Formula, System, Method, Harmonic wavenumber of the highest-frequency mode [cm^-1]
aqueous [Si(C4H3O5)(OH)3]²⁻, "tetrahedral, singlet, ligand bound by 1 alcohol O; ligand, in any protonation state: L-malate", B3LYP-D4/C-PCM with no outer waters, 3823
aqueous C3H7NO2, "singlet, protonated at amine N; ligand, in any protonation state: L-alaninate", B3LYP-D4/C-PCM with no outer waters, 3505
[Cu(H3SiO4)(OH)(H2O)3] dissolved in water, "square pyramidal, doublet, ligand bound by 1 O, protonated at O ×3; ligand, in any protonation state: silicate", B3LYP-D4/C-PCM with no outer waters, 3816
aqueous [Mn(HO2)2(H2O)4]⁺ ion, "octahedral, quintet, ligand bound by 2 O, protonated at O ×2; ligand, in any protonation state: peroxide", B3LYP-D4/C-PCM with no outer waters, 3831
[Ta(C2H3O2)(OH)5]- in aqueous media, "octahedral, singlet, ligand bound by 1 carboxyl O; ligand, in any protonation state: acetate", B3LYP-D4/C-PCM with no outer waters, 3838
[HfCl3(OH)(H2O)2] dissolved in water, "octahedral, singlet", B3LYP-D4/C-PCM with no outer waters, 3902
aqueous [Zn(C3H4N2)2(H2O)4]²⁺, "octahedral, singlet, ligand bound by 2 ring N, protonated at ring N ×2; ligand, in any protonation state: pyrazole", B3LYP-D4/C-PCM with no outer waters, 3830
[Ge(C4H4O6)(OH)2(H2O)] dissolved in water, "trigonal bipyramidal, singlet, ligand bound by 1 alcohol O and 1 carboxyl O, protonated at alcohol O and carboxyl O; ligand, in any protonation state: L-tartrate", B3LYP-D4/C-PCM with no outer waters, 3788
aqueous [Si(C2H3O2)2(OH)2], "tetrahedral, singlet, ligand bound by 2 carboxyl O; ligand, in any protonation state: acetate", B3LYP-D4/C-PCM with no outer waters, 3801
aqueous [Cu(C6H5O)(H2O)5]⁺ ion, "octahedral, doublet, ligand bound by 1 phenolic O; ligand, in any protonation state: phenolate", B3LYP-D4/C-PCM with no outer waters, 3836
[Co(NH3)6]2+ in water, "octahedral, quartet", B3LYP-D4/C-PCM with no outer waters, 3569
aqueous [Bi(C2H8NO)(OH)(H2O)5]³⁺ ion, "distorted pentagonal bipyramidal, singlet, ligand bound by 1 alcohol OH, protonated at amine N and coordinated alcohol O; ligand, in any protonation state: ethanolamine", B3LYP-D4/C-PCM with no outer waters, 3842
aqueous [Zr(C6H6O7)(H2O)5]²⁺, "square antiprismatic, singlet, ligand bound by 1 alcohol O and 2 carboxyl O, protonated at carboxyl O ×2; ligand, in any protonation state: citrate", B3LYP-D4/C-PCM with no outer waters, 3827
[SbF3(OH)2]²⁻ in aqueous solution, "distorted square pyramidal, singlet", B3LYP-D4/C-PCM with no outer waters, 3775
[Sn(NH3)(H2O)5]2+ in water, "distorted pentagonal pyramidal, singlet", B3LYP-D4/C-PCM with no outer waters, 3830
aqueous [Y(H2O)8]³⁺ ion, "square antiprismatic, singlet", B3LYP-D4/C-PCM with no outer waters, 3833
aqueous [Zr(NO3)(OH)3(H2O)2], "distorted octahedral, singlet, ligand bound by 1 O; ligand, in any protonation state: nitrate", B3LYP-D4/C-PCM with no outer waters, 3850
aqueous [Mn(C2H4NO2)(H2O)4]⁺, "octahedral, sextet, ligand bound by 1 amine N and 1 carboxyl O; ligand, in any protonation state: glycinate", B3LYP-D4/C-PCM with no outer waters, 3834
aqueous [Cu(C3H5O3)(H2O)4]⁺ ion, "octahedral, doublet, ligand bound by 1 alcohol OH and 1 carboxyl O, protonated at coordinated alcohol O; ligand, in any protonation state: L-lactate", B3LYP-D4/C-PCM with no outer waters, 3843
[TeF5]- in aqueous media, "distorted square pyramidal, singlet", B3LYP-D4/C-PCM with no outer waters, 562
aqueous [WO2(C2HO4)(C2H2O4)(OH)(H2O)], "distorted octahedral, singlet, ligand bound by 2 carboxyl O, protonated at carboxyl O ×3; ligand, in any protonation state: oxalate", B3LYP-D4/C-PCM with no outer waters, 3768
aqueous [Ge(OH)3(H2O)2]⁺, "trigonal bipyramidal, singlet", B3LYP-D4/C-PCM with no outer waters, 3781
[Cu(C6H5O7)(OH)(H2O)]²⁻ in aqueous solution, "distorted square pyramidal, doublet, ligand bound by 1 alcohol OH and 2 carboxyl O, protonated at coordinated alcohol O; ligand, in any protonation state: citrate", B3LYP-D4/C-PCM with no outer waters, 3826
[Bi(C6H5N3)(OH)(H2O)6]2+ in water, "distorted dodecahedral, singlet, ligand bound by 1 ring N, protonated at ring N; ligand, in any protonation state: benzotriazole", B3LYP-D4/C-PCM with no outer waters, 3851
[MoF6]²⁻ in aqueous solution, "octahedral, triplet", B3LYP-D4/C-PCM with no outer waters, 568
aqueous [SiF5(OH)]²⁻, "octahedral, singlet", B3LYP-D4/C-PCM with no outer waters, 3841
[Ge(C6H4O2)(OH)4]²⁻ in aqueous solution, "octahedral, singlet, ligand bound by 2 phenolic O; ligand, in any protonation state: catecholate", B3LYP-D4/C-PCM with no outer waters, 3811
[NbO(C2O4)(OH)(H2O)2] dissolved in water, "distorted octahedral, singlet, ligand bound by 2 carboxyl O; ligand, in any protonation state: oxalate", B3LYP-D4/C-PCM with no outer waters, 3830
[Zn(CH5N)(H2O)5]2+ in water, "octahedral, singlet, ligand bound by 1 amine N; ligand, in any protonation state: methylamine", B3LYP-D4/C-PCM with no outer waters, 3830
aqueous [TiO(C6H4O2)(OH)2]²⁻, "distorted square pyramidal, singlet, ligand bound by 2 phenolic O; ligand, in any protonation state: catecholate", B3LYP-D4/C-PCM with no outer waters, 3819
aqueous [Ni(C2H7NO)2(H2O)2]²⁺, "octahedral, triplet, ligand bound by 2 alcohol OH and 2 amine N, protonated at coordinated alcohol O ×2; ligand, in any protonation state: ethanolamine", B3LYP-D4/C-PCM with no outer waters, 3827
C2H3O2⁻ anion in water, "singlet; ligand, in any protonation state: acetate", B3LYP-D4/C-PCM with no outer waters, 3145